DFT results

crystal & case & functional & remark & vertical level above valence band of amorphous Si3N4 (charge +1 to 0) [eV] & relaxation energy after the vertical transition (charge +1 to 0) [eV] & vertical level above valence band of amorphous Si3N4 (charge 0 to +1) [eV] & relaxation energy after the vertical transition (charge 0 to +1) [eV] & mass-weighted displacement ΔQ between the charge states (+1/0) [amu^½ Å] \\
\hline
an N vacancy near the interface of SiO2 on Si3N4 & 6.2 Å into the amorphous Si3N4 from interface 2, at a site bonded to 3 Si & DFT-HSE06 & one site in one model; a nearby site is lower; a lower state of another sort isn't counted; this method missed its lab check; includes rebonding & 3.36 & 1.59 & 0.28 & 1.48 & 10.5 \\